Calculated properties

* Au2S4SnSr [I222]: AM05 calculated band gap Eg 0.79 eV
* GeSe3Tl2 [P-1], vanadium atom occupying a germanium lattice site, 1/6 substitution: HSE06 calculated largest spacing between adjacent energy levels near the Fermi level 1.853 eV, calculated electronic gap between occupied and empty levels 1.853 eV, total magnetization of the cell 1 Bohr magnetons, maximum site-projected spin moment 1.181 Bohr magnetons [experiment: undoped GeSe3Tl2 (triclinic, P-1): band gap = 1.7 eV]
* ordered PbS0.2Se0.4Te0.4 [Imm2], (100)-oriented surface, 8.8 Å slab: r2SCAN valence band maximum below the vacuum level 4.60 eV
* ordered InP0.5As0.5 [Pmc2_1], (010)-oriented surface, 21.9 Å slab: HLE17 electron affinity 5.33 eV
* La2Pd2Sn [P4/mbm], (100)-oriented surface, 11.7 Å slab: HSE06 (remark: doubtful: it includes the strain energy of another functional's geometry) E_surf 1.13 J m-2
* Cu4SnZn [F-43m], As_Sn center, 1/4 substitution: r2SCAN+rVV10 (remark: doubtful) substitution energy 0.67 eV
* Ir5W4Zn [P4/mmm]: PBEsol formation energy -0.30 eV/atom
* Se4SnTi [P-1], Hf_Sn center, 1/4 substitution: r2SCAN+D3(BJ) (remark: doubtful: the cells may differ in a second way, such as a distortion that only some of them made, so their differences needn't come from the stated change) density of electronic states g(E) within roughly 0.4 eV on either side of the Fermi level 0.230 states/eV per atom
* ordered CsRbTe0.75Se0.25 [I4mm]: GW (G₀W₀@HSE06) calculated band gap Eg 3.36 eV
* Au3CuPd2Sn6 [P-3m1], (10-10)-oriented surface, 3.6 Å slab: r2SCAN+SOC density of electronic states g(E) within roughly 0.2 eV on either side of the Fermi level 0.596 states/eV per atom
* CoNi4Pt4 [I4/mmm], (100)-oriented surface, 4.0 Å slab: EAM (force field) E_surf 2.84 J m-2
* AgCNO [P2_1/m], Re_Ag center, 1/8 substitution: r2SCAN total magnetization of the cell 4 Bohr magnetons
* NaO [P6_3/mmc], (11-20)-oriented surface, 7.4 Å slab: HISS electron affinity 0.78 eV
* NiRuScSi2 [I-4m2], Si_Ni⁰ center, 25-site supercell: HSE06 density of electronic states g(E) within roughly 0.4 eV on either side of the Fermi level 0.342 states/eV per atom
* GeSi5 [C2], Ge_Si⁰ center (site 1 of 6), 48-site supercell: PBEsol calculated largest spacing between adjacent energy levels near the Fermi level 0.353 eV, calculated electronic gap between occupied and empty levels 0.353 eV
* MgRu5Y6 [C2/m]: r2SCAN density of electronic states g(E) within roughly 0.4 eV on either side of the Fermi level 0.582 states/eV per atom